| crystal | space group | system | functional | critical temperature for disordering from a machine-learned interatomic potential's cluster expansion, scaled to density functional theory [K] | DFT-scaled temperature for complete loss of chemical long-range order from an MLIP cluster expansion (CE) [K] | fractional antisite occupancy at 1000 K from a cluster expansion fitted to a machine-learning interatomic potential and scaled to DFT [%] | E<sub>ord</sub> (MLIP-CE, scaled to DFT) [meV atom⁻¹] |
|---|---|---|---|---|---|---|---|
| Ga<sub>5</sub>Ni<sub>3</sub>Zr<sub>2</sub> | Cmc2<sub>1</sub> | pair: Ga Ni | PET-OMATPES scaled to r2SCAN, in a cluster expansion on structures that the potential relaxed and DFT didn't | 2150 | 2200 | 0.0 | 160 |